Computed values

Experimentally, undoped Zn2SiO4 (willemite, R-3) has a band gap of 5.4 eV. With TASK, we obtain for Co_Zn (site 2 of 3) in wadsleyite-type zinc silicate (1 in 8) (remark: doubtful) a theoretical widest gap near the Fermi level of 1.332 eV.
With BEEF-vdW, we obtain for the Ti3W4(0001) surface in #166 (19.0 Å film) a density of states within about 0.2 eV of the Fermi level of 0.955 states/eV per atom.
Experimentally, CuInSe2 (chalcopyrite, I-42d) has a refractive index of 2.8 (at 600 nm). With PBEsol, we obtain for CuAu-ordered copper indium diselenide a reflectance at 589 nm of 28.59 %, a refractive index at 589 nm of 2.900, an extinction coefficient at 589 nm of 1.017, a refractive index at 193 nm of 1.946 and an extinction coefficient at 193 nm of 1.911.
With PBEsol, we obtain for a neutral Pd vacancy (site 5 of 7) in Pd14CuBi in Amm2 (32-atom cell, from the pure elements) a formation energy of 1.51 eV.
With PBEsol+D3, we obtain for the Ag2TeS3(010) surface in #9 (5.7 Å film) an electron affinity of 3.76 eV.
With PBEsol, we obtain for Ag3Cu in #129 a density of states within about 0.4 eV of the Fermi level of 0.289 states/eV per atom.
With LDA, we obtain for Zr5Ti2N7 in #139 a density of states within about 0.4 eV of the Fermi level of 0.393 states/eV per atom.
With HSE06, we obtain for neutral Cd_Sn in CdZn3Sn2O8 in #166 (28-atom cell, from the pure elements) (remark: doubtful: it includes the strain energy of another functional's geometry) a formation energy of 4.92 eV.
With RS-DDH, we obtain for Ge_N in Ba4N2FBr in #166 (1 in 8) a theoretical widest gap near the Fermi level of 0.721 eV, a theoretical gap between filled and empty levels of 0.000 eV, a net spin moment of the cell of 1 μB and a largest spin moment on one atom of 0.523 μB.
With r2SCAN, we obtain for the HfCoSi2(001) surface in #63 (5.8 Å film) a work function of 4.49 eV.
With PBEsol, we obtain for Ni_Cu (next to 6 Cu and 6 Ti) in TiCuAl2 in #166 (1 in 8) (remark: doubtful: the average over energy may be far from the value at the Fermi level itself, and can even change the other way) a density of states within about 0.4 eV of the Fermi level of 0.727 states/eV per atom.
Calculations on the WTi2VC4(010) surface in #12 (7.5 Å film) with r2SCAN yield a surface energy of 3.35 J/m².